Simulation summary

| compound | symmetry | method | result |
|---|---|---|---|
| C₁₀H₁₀Cl₃MnN₂O | P1̄, triclinic | r2SCAN+rVV10 | nearest neighbours (H–O) 0.97 Å; nearest neighbours (H–C) 1.08 Å; nearest neighbours (N–C) 1.34 Å; nearest neighbours (N–Mn) 2.06 Å; nearest neighbours (H–Cl) 2.13 Å; nearest neighbours (Mn–Cl) 2.22 Å |
| BaIrAl3 | Pm-3m | r2SCAN meta-GGA | electrons per atom (filled shells, Ba 5p) 5.9; band centre from the Fermi level (filled shells, Ba 5p) -14.16 eV; electrons per atom (filled shells, Ir 5d) 8.3; band centre from the Fermi level (filled shells, Ir 5d) -4.49 eV; electrons per atom (filled shells, Al 3p) 2.2; band centre from the Fermi level (filled shells, Al 3p) -3.61 eV |
| AuCr₂S₄ | Fd3̄m, cubic | r2SCAN meta-GGA | calculated band gap with spin-orbit coupling 0.00 eV |
| ScPdAl | Pnma, orthorhombic | r2SCAN meta-GGA | field gradient Vzz (Sc) 2.01 ×10²¹ V/m²; field gradient's asymmetry (Sc) 0.29; quadrupole coupling size (Sc) 10.7 MHz; highest NQR line (Sc) 2.27 MHz; field gradient Vzz (Pd) 12.9 ×10²¹ V/m²; field gradient's asymmetry (Pd) 0.65 |
| Be2InO2(PO4) | C2/c | r2SCAN meta-GGA | mean electron effective mass 0.63 m_e |
| RbPbMnBr₅ | C2/c, monoclinic | HSE06 hybrid DFT | calculated least direct gap 4.11 eV; calculated band gap with spin-orbit coupling 3.39 eV |
| Ti₃Ta₂Nb₂ | C2/m, monoclinic | r2SCAN meta-GGA | elastic constant (C11) 187 GPa; elastic constant (C12) 134 GPa; elastic constant (C13) 120 GPa; elastic constant (C22) 190 GPa; elastic constant (C23) 124 GPa; elastic constant (C33) 204 GPa |
| FePd2Ag | R3m | r2SCAN meta-GGA | absorption of a small sphere in water (400 to 700 nm) 18 μm²/μm³; absorption of a small sphere in water (700 to 1350 nm) 5.2 μm²/μm³ |
| SrPtZn₂Ga | Imm2, orthorhombic | r2SCAN meta-GGA | quadrupole coupling size (Ga) 10.3 MHz; highest NQR line (Ga) 5.39 MHz |
| CsNiPdF₆ | C2, monoclinic | r2SCAN+U | net magnetic moment 0.33 μB/atom |
| trigonal K₁.₅Na₀.₅SeO₄ | - | r2SCAN meta-GGA | distance to the next valence band 0.00 eV |
| Ba2ZnSn3 | Fmmm | r2SCAN meta-GGA | mean Bader basin volume (Ba) 30.7 Å³; mean Bader basin volume (Zn) 24.5 Å³; mean Bader basin volume (Sn) 38.5 Å³ |
| Cs2NbI5Br | I4mm | r2SCAN+rVV10 | volume 41.1 Å³/atom |
| Cs₃AcTh₂Te₆ | C2/m, monoclinic | r2SCAN+rVV10 | calculated band gap with spin-orbit coupling 0.00 eV |
| CaCo₂(PO₄)₂ | C2/c, monoclinic | r2SCAN+U shifted to the HSE06 gap | onset of direct absorption at 1 per μm 5.19 eV; calculated onset above band gap 0.76 eV; onset of direct absorption at 10 per μm 6.10 eV; direct absorption at 589 nm 0.00 per μm; efficiency of an ideal solar cell 0.5 μm thick by direct absorption 0.0 % |
| BaB₂S₄ | P2₁/c, monoclinic | r2SCAN meta-GGA | distance to the next valence band 0.00 eV |
| HfZn2 | P-62m | r2SCAN meta-GGA | reflectance (450 nm) 51 %; reflectance (550 nm) 56 %; reflectance (633 nm) 56 %; reflectance (650 nm) 55 % |
| TaMnNiPt | Pmmm, orthorhombic | r2SCAN meta-GGA | shear modulus 115 GPa; Young's modulus 293 GPa; Poisson ratio 0.27; density 14.7 g/cm³; hydrostatic bulk modulus 212 GPa; universal anisotropy index 0.66 |
| ScIrPtZn | Pmmm, orthorhombic | r2SCAN meta-GGA | mean Bader charge (Sc) 1.65 e; mean Bader charge (Ir) -1.01 e; mean Bader charge (Pt) -1.06 e; mean Bader charge (Zn) 0.42 e |
| HgZn(AsO₄)(OH) | Pnma, orthorhombic | r2SCAN meta-GGA | elastic constant (C44) 37.2 GPa; elastic constant (C55) 27.3 GPa; elastic constant (C66) 32.3 GPa |
| Na₂TlYF₈ | Pmmm, orthorhombic | r2SCAN meta-GGA | electron density of states mass 0.92 m_e; effective density of conduction states at 300 K 2.2e+19 per cm³; distance to the next conduction band 4.36 eV; hole mass 3.1 m_e; hole density of states mass 3.9 m_e; effective density of valence states at 300 K 1.9e+20 per cm³ |
| BaCo₁₀As₆ | Pnma, orthorhombic | r2SCAN meta-GGA | mean Bader charge (Ba) 1.36 e; mean Bader charge (Co) 0.14 e; mean Bader charge (As) -0.46 e |
| La₂RhPdGe₄ | Amm2, orthorhombic | r2SCAN meta-GGA | interband ε2 (3 eV) 11; interband ε2 (5 eV) 9.2 |
| C₂₀H₁₄ClNO₂ | P1̄, triclinic | r2SCAN+rVV10 | nearest neighbours (H–O) 1.01 Å; nearest neighbours (C–H) 1.08 Å; nearest neighbours (C–O) 1.22 Å; nearest neighbours (C–N) 1.30 Å; nearest neighbours (C–C) 1.38 Å; nearest neighbours (C–Cl) 1.73 Å |